{"formula": "cubic ScB12", "sg": "Fm-3m", "case": "face: (1 0 0)", "xc": "DFT (r2SCAN)", "surface energy of the most stable (100) termination [J/m^2]": 2.32, "work function of the most stable (100) termination [eV]": 4.00}
{"formula": "Mn3N", "sg": "P6322", "case": "face: (1 0 0)", "xc": "optB86b-vdW", "surface energy of the most stable (100) termination [J/m^2]": 2.23}
{"formula": "cubic Ni3Si", "sg": "Pm-3m", "case": "face: (1 0 0)", "xc": "DFT (r2SCAN)", "surface energy of the most stable (100) termination [J/m^2]": 2.43, "work function of the most stable (100) termination [eV]": 4.50}
{"formula": "Zr4Cd2O", "sg": "C2/m", "case": "face: (1 0 0)", "xc": "DFT (r2SCAN)", "surface energy of the most stable (100) termination [J/m^2]": 1.16, "work function of the most stable (100) termination [eV]": 3.93}
{"formula": "tetragonal Cu4SiP8", "sg": "I41/a", "case": "face: (1 0 0)", "xc": "r²SCAN+rVV10", "surface energy of the most stable (100) termination [J/m^2]": 1.02}
{"formula": "orthorhombic Ba4Cu2Si21", "sg": "Ama2", "case": "face: (1 0 0)", "xc": "DFT (r2SCAN)", "surface energy of the most stable (100) termination [J/m^2]": 0.63}
{"formula": "CaCu5", "sg": "P6/mmm", "case": "face: (1 0 0)", "xc": "DFT (r2SCAN)", "surface energy of the most stable (100) termination [J/m^2]": 0.94}
{"formula": "hexagonal Zr3Ti2Ge3", "sg": "P63/mcm", "case": "face: (1 0 0)", "xc": "DFT (r2SCAN)", "surface energy of the most stable (100) termination [J/m^2]": 1.82}